First-principles data

Crystal  Symmetry  Functional  Remark  Result
tetragonal InGa₂Al₂Sb₅  I4̄m2  PBEsol  -  E_form -0.09 eV/atom
tetragonal Mn₃AuN  P4̄m2  SevenNet-0 (machine-learned potential)  doubtful  volume 12.3 Å³/atom
tetragonal NaAu₂Cl₃  I4/mmm  r²SCAN  doubtful  direction-averaged hole mass m_h (harmonic mean) 0.915 m_0
rhombohedral BaCaTe₂  R3̄m  PBEsol  -  Voigt–Reuss–Hill shear modulus 20.51 GPa; E_VRH 51.72 GPa; elastic stiffness constant C11 60.79 GPa; elastic stiffness constant C12 19.71 GPa; elastic stiffness constant C13 26.78 GPa